Computed values

formula; case; method; remark; log10 θ_mol,eq (fractional, non-reactive) at 250 °C
methylated amorphous SiO2 with 2.8 × 10¹⁴ Si-CH3/cm² and 1.4 × 10¹⁴ OH/cm² (SiOCH model); 1-octanethiol adsorbed, 2.90 nm² cell, gas at 10 Pa; transition-state theory on optB88-vdW//r2SCAN+rVV10; "not checked against measurements; one patch of a glass that a learned potential made; the slab may have a lower form"; -4.6